Simulation summary

Within DFT (PBEsol), Ca4Ir2Ni2AlGa (space group C2) is found to have a mean distance d_avg of the 3 nearest atoms from the Ni site of 2.490 Å.